HgS4Sb2 [C2/m] by r2SCAN+rVV10 → number of electrons in occupied 5d states per Hg atom 9.9, centre of gravity of the occupied Hg 5d states with respect to the top of the valence band -6.69 eV, number of electrons in occupied 5s states per Sb atom 1.9, centre of gravity of the occupied Sb 5s states with respect to the top of the valence band -7.92 eV, number of electrons in occupied 5p states per Sb atom 2.3, number of electrons in occupied 3p states per S atom 4.7